Simulation summary

Rb2CO3 in P21/c was studied in PBE, where its calculated minimum vertical gap between the valence and conduction bands equals 3.22 eV.

Within HSE06+D3, Co3O4 in Fd-3m (remark: D3 may have made this false) is found to have a calculated minimum vertical gap between the valence and conduction bands of 3.54 eV.

KB3O5 in P21/c was studied in B3LYP, where its calculated minimum vertical gap between the valence and conduction bands equals 7.10 eV.

SnP2S6 in R3 was studied in HSEsol, where its calculated minimum vertical gap between the valence and conduction bands equals 2.46 eV.